Calculated properties

| formula | space group | system | theory | max. power factor/τ (Seebeck magnitude ≥ 100 μV/K, T = 600 K) [×10¹⁰ W/(m K² s)] | max. power factor/τ (Seebeck magnitude ≥ 100 μV/K, T = 900 K) [×10¹⁰ W/(m K² s)] |
|---|---|---|---|---|---|
| PbSe₂ | Pa-3 | p-type conduction | HSE06 with spin–orbit coupling | 9.3 | 21 |